Formula & Symmetry & Case & Theory & Shear modulus [GPa] & Young's modulus [GPa] \\
\hline
Hf3Mn2 & I4/mmm & - & r²SCAN & 49 & 122 \\
Pb$_{25}$O$_{42}$ & Cm & no spin & r2SCAN+rVV10 & 16.9 & 41.3 \\
YCr$_{2}$Si$_{2}$ & I4/mmm & - & r²SCAN & 71 & 172 \\
Ca3GdMg4 & Im-3m & - & GGA-PBE & 19 & 46 \\
EuCr$_{2}$B$_{6}$ & Immm & - & r²SCAN & 184 & 429 \\
EuMnSi & P6$_{3}$/mmc & - & r²SCAN & 40 & 96 \\
ScB$_{3}$O$_{6}$ & R3 & - & r²SCAN & 51 & 135 \\
Zn$_{3}$PtS$_{4}$ & Pm$\bar{3}$m & - & r²SCAN & 57 & 147 \\